First-principles data

Ru(0001)-(1×1)-H with H in all fcc hollows, C atom (in C9H24NO3Si, which has no bond to the surface; bonded to 2 H, N and C) of reacted (3-aminopropyl)triethoxysilane (turned into C9H24NO3Si (with H from the slab, with no bond to the surface)), areal coverage of 0.63 per square nanometer
functional: r2SCAN ΔSCF on r2SCAN+rVV10 geometries
remark: its lab check passed, but had no case like this; other products may be lower; the hole is probably overscreened in this small cell
core-level C 1s binding energy (from the Fermi level, calibrated to one measured line): 287.38 eV

α-cristobalite SiO2(101) slab with single (Q3) silanols at a coverage of 4.9 nm⁻², C atom (in C10H24MoN3; bonded to 3 H and C; one of 6 alike) of the adsorbed product of the step O-H* + Mo(NtBu)2(NMe2)2 → O-Mo(NtBu)2(NMe2)* + HNMe2, areal coverage of 0.61 per square nanometer
functional: PBEsol ΔSCF on r2SCAN+rVV10 geometries
remark: its lab check passed, but had no case like this; the product may have lower forms
core-level C 1s binding energy (from the vacuum level of the adsorbate-free surface, calibrated to one measured line): 289.94 eV

bare Mo(110), C atom (in CH3; bonded to 3 H, and to 3 Mo of the surface) of the adsorbed product of the step OMe* → O* + CH3* (earlier: OMe is adsorbed alone), coverage 0.89 per nm²
functional: PBEsol ΔSCF on r2SCAN+rVV10 geometries
remark: the product may have lower forms
core-level C 1s binding energy (from the Fermi level, calibrated to one measured line): 284.23 eV

hydroxylated α-Al2O3(0001), with 15.3 bridging OH per nm², C atom (in CH4AlO; bonded to 3 H and Al) of the adsorbed product of the step O-AlMe2* + H2O → O-AlMe(OH)* + CH4 (earlier: AlMe3 monomer binds at O-H and loses Me as CH4), coverage 0.73 per nm²
functional: HSE06 ΔSCF on r2SCAN+rVV10 geometries
remark: its lab check passed, but had no case like this; the product may have lower forms
core-level C 1s binding energy (from the vacuum level of the adsorbate-free surface, calibrated to one measured line): 287.37 eV

clean m-HfO2(-111), C atom (bonded to 3 H and Al, and to Hf of the surface) of intact adsorbed AlMe2Cl, areal coverage of 0.76 per square nanometer
functional: r2SCAN ΔSCF on r2SCAN+rVV10 geometries
remark: its lab check passed, but had no case like this
core-level C 1s binding energy (from the vacuum level of the adsorbate-free surface, calibrated to one measured line): 288.79 eV

adsorbate-free Ir(111), C atom (in C8H13Pt; bonded to H and 2 C, and to Ir of the surface; one of 2 alike) of the adsorbed product of the step Pt(MeCp)Me3 → Pt(MeCp)Me2* + Me*, areal coverage of 0.98 per square nanometer
functional: r2SCAN ΔSCF on r2SCAN+rVV10 geometries
remark: its lab check passed, but had no case like this; the product may have lower forms
core-level C 1s binding energy (from the Fermi level, calibrated to one measured line): 283.64 eV